Calculated properties

Within RPBE + Boltzmann transport, D1a Ni₄W (remark: the same calculation in r2SCAN missed its lab check) is found to have a phonon-limited electron mean free path at 295 K along the a axis, calculated as ρλ divided by the phonon-limited resistivity of 4.19 nm, an electron mean free path λ along c at 295 K, from the ρλ product and the phonon-limited resistivity of 4.37 nm, an a-axis electron mean free path at 295 K (current-weighted average) of 4.79 nm and a current-weighted average electronic mean free path in the c direction at 295 K of 4.88 nm.

Within RPBE + Boltzmann transport, Cu₂Lu [Imma] (remark: the same calculation in r2SCAN missed its lab check) is found to have a phonon-limited electron mean free path at 295 K along the a axis, calculated as ρλ divided by the phonon-limited resistivity of 7.26 nm, a phonon-limited electron mean free path at 295 K along the b axis, calculated as ρλ divided by the phonon-limited resistivity of 8.18 nm, an electron mean free path λ along c at 295 K, from the ρλ product and the phonon-limited resistivity of 6.75 nm, an a-axis electron mean free path at 295 K (current-weighted average) of 8.23 nm, a current-weighted electron mean free path along the b axis at 295 K of 9.42 nm and a current-weighted average electronic mean free path in the c direction at 295 K of 7.49 nm.

Au₂Ca [Imma] was studied in PBEsol + Boltzmann transport (remark: the same calculation in r2SCAN missed its lab check), where its phonon-limited electron mean free path at 295 K along the a axis, calculated as ρλ divided by the phonon-limited resistivity equals 14.6 nm, its phonon-limited electron mean free path at 295 K along the b axis, calculated as ρλ divided by the phonon-limited resistivity equals 13.7 nm, its electron mean free path λ along c at 295 K, from the ρλ product and the phonon-limited resistivity equals 13.9 nm, its a-axis electron mean free path at 295 K (current-weighted average) equals 15.4 nm, its current-weighted electron mean free path along the b axis at 295 K equals 14.6 nm and its current-weighted average electronic mean free path in the c direction at 295 K equals 14.2 nm.